DFT results

C on O's site with added H near the interface of amorphous Al2O3 on amorphous InGa3Zn2O8, 5.9 Å into the amorphous InGa3Zn2O8 from interface 1 by r²SCAN (remark: one site in one model; the passivant doesn't stay bonded at the defect; its depth differs with its charge; this method missed its lab check) -> O-H bond distance, charge state +7 0.976 Å, O-H stretch harmonic vibrational frequency in the +7 charge state 3579 cm^-1, anharmonic oxygen-hydrogen stretching wavenumber, charge +7 3382 cm^-1, harmonic ω(O-D) at charge state +7 2605 cm^-1, O-D local vibrational mode (LVM) frequency with anharmonic correction, charge state +7 2501 cm^-1
Si_3≡Si• with added OH near the interface of HfSiO4 on Si(001), interface 2 (lower Si(001) face in contact with HfSiO4), 0.6 Å into the Si by r²SCAN (remark: one site in one model; its depth differs with its charge; this method missed its lab check) -> O-H bond distance, charge state 0 0.974 Å, O-H stretch harmonic vibrational frequency in the 0 charge state 3533 cm^-1, anharmonic oxygen-hydrogen stretching wavenumber, charge 0 3273 cm^-1, harmonic ω(O-D) at charge state 0 2572 cm^-1, O-D local vibrational mode (LVM) frequency with anharmonic correction, charge state 0 2435 cm^-1